{"formula": "dissociation step *AlH2(CH3) → *AlH2 + *CH3 on the (111) facet of Al3Sc terminated by both Al and Sc", "xc": "harmonic transition-state theory on RPBE//rev-vdW-DF2", "log10 of the forward rate coefficient in s⁻¹ at 200 °C": 1.9, "log10 of the forward rate coefficient in s⁻¹ at 300 °C": 3.7, "log10 of the forward rate coefficient in s⁻¹ at 400 °C": 4.9, "log10 of the reverse rate coefficient in s⁻¹ per surface site at 300 °C, for unit coverages of the reacting species": 7.7, "log10 of the reaction probability per incident gas molecule at 300 °C": -1.2}
{"formula": "tantalum (Ta)", "sg": "Im-3m", "case": "under [221] uniaxial tensile stress", "xc": "r2SCAN meta-GGA", "transverse strain perpendicular to the loading direction and to [1-10] at 1% tensile strain [%]": -0.4, "transverse strain perpendicular to the loading direction and to [1-10] at 2.5% tensile strain [%]": -1.0, "transverse strain perpendicular to the loading direction and to [1-10] at 5% tensile strain [%]": -2.0, "transverse strain perpendicular to the loading direction and to [1-10] at 7.5% tensile strain [%]": -3.2, "transverse strain perpendicular to the loading direction and to [1-10] at 10% tensile strain [%]": -5.2, "transverse strain perpendicular to the loading direction and to [1-10] at 12.5% tensile strain [%]": -5.8}
{"formula": "gas-phase oxidative addition Rh(C2H4)2(acac) + H2O → RhH(C2H4)2(acac)(OH)", "case": "acac: acetylacetonate", "xc": "PW6B95-D3(BJ)//ωB97X-D3(BJ)", "remark": "the same calculation in ωB97M-V missed its lab check on activation energies", "H(TS) − H(separated reactants) at 298 K on the singlet (S = 0) surface [kJ mol⁻¹]": 164.8}
{"formula": "the reaction Ni(Me-amd)* → Ni(CH3NC(CH2)NCH3)* + H* on Si-terminated NiSi2(111)", "case": "Me-amd: N,N'-dimethylacetamidinate", "xc": "rev-vdW-DF2", "transition-state C–H bond length for the bond being broken [Å]": 1.91, "imaginary frequency of the transition state (magnitude, rigid slab) [cm⁻¹]": 291, "net adsorbate charge at the transition state from Bader analysis [e]": -1.39, "ZPE correction to the forward barrier [eV]": -0.19}
{"formula": "InGaZnO4 quenched into the amorphous state at 270 K ps⁻¹", "case": "Ga atom (bonded to 4 O; 3.56 Å from the defect) at interstitial H (charge -1; as a hydroxyl; nearest metals Zn at 2.4 Å, Zn at 2.5 Å, In at 2.7 Å, In at 2.8 Å and Ga at 3.2 Å)", "xc": "r2SCAN meta-GGA", "remark": "such values missed their lab check; a learned potential made the glass; metals trap two of the electrons, and in HSE06 such forms are almost never as stable as charge +1", "nuclear quadrupole coupling constant C_Q of ⁷¹Ga [MHz]": -19.5, "asymmetry ηQ of the quadrupole coupling tensor": 0.53}
{"formula": "In-Ga-O in the amorphous phase (In:Ga at. ratio 1:1)", "case": "mean spectrum of 8 random O atoms, pristine, quenched model 1, 1 eV broadening, energies calibrated against the measured ZnO peak", "xc": "LAK with a full core hole on r2SCAN geometries", "remark": "not checked against measurements; a learned potential made the glass", "O K-edge σ_abs at peak 1 of 2 [Mb]": 0.89, "O K-edge XAS peak cross-section (peak 2 of 2) [Mb]": 0.67}
{"formula": "gaseous SnEt2⁻", "case": "doublet, anion of: diethyltin", "xc": "ωB97X-D3(BJ)", "distance from central Sn to ligand C [Å]": 2.243, "bond angle ∠(C–Sn–C) [deg]": 93}
{"formula": "alpha-titanium", "case": "Ge-vacancy complex, ground-state configuration along the migration path", "xc": "RPBE", "solute local moment [Bohr magnetons]": 0.0, "total magnetization change on defect formation [Bohr magnetons]": 0.0}
{"formula": "O-substituted zinc blende GaN, 12.5% on anion sites, with 4.17% of cation sites vacant to compensate", "case": "Ga46N42O6 periodic cell, no epitaxial constraint, relaxed lattice", "xc": "DFT-LDA", "remark": "not checked against measurements", "energy above the wurtzite phase [meV per formula unit]": 20.0}
{"formula": "the reaction cyclo[CH2CH2CH2CH2CH2]* → cyclo[CH2CH2CH2CH2CH]* + H* on Si-terminated tetragonal MoSi2(112)", "xc": "harmonic transition-state theory on RPBE//rev-vdW-DF2", "remark": "the reactant is unbound in this method, so this means little", "log10 of the forward rate coefficient in s⁻¹ at 200 °C": -2.2, "log10 of the forward rate coefficient in s⁻¹ at 300 °C": 0.3, "log10 of the forward rate coefficient in s⁻¹ at 400 °C": 2.0}
{"formula": "Ru(0001)-p(2×2)-O (θ = 1/4, hcp sites)", "case": "C atom (bonded to 2 O and C) of intact adsorbed tBuCOOH, adsorbed at a surface density of 0.99 × 10¹⁴ per cm²", "xc": "r2SCAN on r2SCAN+rVV10 geometries", "C Bader charge (ground state) [e]": 1.56, "final-state partial charge on C from Bader analysis, including the charge of the core hole [e]": 0.38, "Bader electrons gained by the adsorbate upon core-hole creation (overestimates the charge transfer)": 0.85}
{"formula": "InCl3(CO) → InCl2(CO) + Cl (gas phase)", "xc": "B2GP-PLYP-D3(BJ)//ωB97X-D3(BJ)", "remark": "not checked against measurements", "0 K bond dissociation energy [eV]": 3.77}
{"formula": "reaction Mo(N(CH3)2)4(g) + 4 H2(g) → Mo(s) + 2 N2(g) + 8 CH4(g)", "xc": "ωB97M(2) with measured sublimation enthalpies", "remark": "the same calculation in ωB97M-V missed its lab check", "reaction enthalpy ΔH at T = 298 K [eV]": -7.45}
{"formula": "Si incorporated on an interfacial Sc lattice site in a commensurate Al3Sc(111)/Ru(0001) heterostructure", "case": "areal solute density 1/0.87 nm⁻², commensurate 3:13 surface cells, θ = 16.1°, ε(Ru) = 2.7%, 2.7%", "xc": "r2SCAN meta-GGA", "remark": "not checked against measurements; an idealized interface, with no sites tried inside the Ru; the solute relaxes over 1 Å off that site", "E_seg,min (from a substitutional site in bulk Al3Sc, negative if bound) [eV]": -1.93}
{"formula": "layered hexagonal (held flat) Al0.83Sc0.17N with Ga on 8.33% of the cation sites", "case": "stress-free, one quasi-random Al36Sc8Ga4N48 cell", "xc": "DFT-LDA", "cell length a [Å]": 3.345, "unit-cell parameter c [Å]": 4.202}
{"formula": "amorphous SiO2 with 4.1 OH per nm²", "case": "reaction O-H* + SnCl4 → O-SnCl3* + HCl, 1.45 nm² cell", "xc": "optB88-vdW//r2SCAN+rVV10", "remark": "r2SCAN+rVV10 missed its lab check on barriers; a lower path may exist; one patch of a glass that a learned potential made; the slab has a lower form", "activation energy from the adsorbed state [eV]": 0.89, "TS energy relative to separated reactants [eV]": 0.02}
{"formula": "amorphous indium gallium zinc oxide with an atomic ratio of In:Ga:Zn = 1:1:4", "case": "Zn atom (bonded to 5 O; 3.85 Å from the defect) at an O vacancy holding one H (charge +1; as H on metal; the missing O was bonded to 2 Ga and 1 Zn; nearest metals Zn at 1.9 Å, Ga at 1.9 Å, Ga at 1.9 Å, Ga at 3.2 Å and Ga at 3.4 Å)", "xc": "r2SCAN meta-GGA", "remark": "not checked against measurements; a learned potential made the glass; without the cell's charged background, about 0.2 eV higher per unit of positive charge; with the core hole its sign may differ", "Zn 1s binding energy shift without final-state effects, relative to the Zn average in the defect-free film [eV]": -0.58, "Zn 1s BE shift (initial state only, same atom, defective minus pristine) [eV]": 0.00}
{"formula": "gaseous Ga(OMe)2", "case": "name: dimethoxogallium", "xc": "ωB97X-D3(BJ)", "distance from central Ga to ligand O [Å]": 1.795, "bond angle ∠(O–Ga–O) [deg]": 112}
{"formula": "unimolecular decomposition of the isolated TiCl3(NH2) cation to TiCl3 + NH2⁺", "xc": "ωB97M-V//ωB97X-D3(BJ)", "remark": "not checked against measurements; unsure, as CCSD(T) disagrees", "D(0 K) [eV]": 4.43}
{"formula": "loss of one H atom from adsorbed CH3NHCHCH2 to the Co/Si-terminated CoSi(100) surface, leaving CH3NHCHCH* and H*", "xc": "RPBE//rev-vdW-DF2", "remark": "not checked against measurements", "reaction energy E_rxn, non-interacting separate adsorbates [eV]": 0.35}
{"formula": "free pair of neutral magnesium and nickel atoms", "case": "lowest-lying state found, unrestricted orbitals", "xc": "scalar-relativistic CCSD(T)", "remark": "unlike r2SCAN's", "excess of α over β electrons at an interatomic distance of 0.9 Å": 0.00, "excess of α over β electrons at an interatomic distance of 1.8 Å": 0.00}
{"formula": "polar Pca2₁ phase of ZrO2 with 3.12 cat.% Ca and compensating vacancies on 1.56% of O sites", "case": "film orientation (111), biaxial strain 0%, one Zr31CaO63 SQS, switching path: uniform, via tetragonal", "xc": "r2SCAN+rVV10", "remark": "this method missed its lab check; real films switch at far lower fields", "homogeneous-switching coercive field from the path's steepest slope, forward [MV/cm]": 8.0, "intrinsic Ec from the steepest slope of the path (backward) [MV/cm]": 6.0}
{"formula": "a 3-atom Mo cluster on chlorinated monoclinic HfO2(-111), with 2.3 terminal Cl and 6.9 bridging Cl per nm²", "case": "lowest form found, including any reaction with the surface", "xc": "r2SCAN+rVV10", "remark": "it reacts with the surface, and a lower structure may well be missing", "d_min(Mo-Mo) in the cluster [Å]": 2.15, "minimum distance to surface Cl atoms [Å]": 2.31, "Q_Bader of the cluster [e]": 1.93, "net spin magnetisation of the cluster by Hirshfeld partitioning [Bohr magnetons]": 0.8, "cluster–support adhesion energy, E_adh (gas-phase cluster fixed in the adsorbed geometry as reference, positive for binding) [eV]": 4.50}
{"formula": "ceria (CeO2)", "sg": "Fm-3m", "case": "C on Ce's site", "xc": "HSE06 hybrid DFT", "remark": "r2SCAN misplaces the host's 4f levels; the host's gap may be too narrow", "(4+/0) CTL above the VBM [eV]": 1.26, "(4+/0) CTL below the CBM [eV]": 2.37}